Calculated properties

With r2SCAN+rVV10 shifted to the HSE06 gap, we obtain for C₁₁H₁₁NO₂ (P2₁) a long-wavelength refractive index of 1.73, an electronic contribution to the dielectric constant of 3.00, a refractive index at 589 nm of 1.77, an optical birefringence (λ → ∞) of 0.144, a birefringence Δn at 589 nm of 0.161 and a Vd of 30.
With r2SCAN meta-GGA, we obtain for Sr₂CaPN (P4/mmm) a bulk modulus of 58 GPa.
With r2SCAN+rVV10, we obtain for C₁₅H₁₈BrNO₃ (P2₁) an electron effective mass along b of 28 m_0.
Calculations on Sc2Pd3Ga (P-3m1) with r2SCAN meta-GGA yield a (ρλ)_max (worst transport axis) of 13.9 ×10⁻¹⁶ Ω m².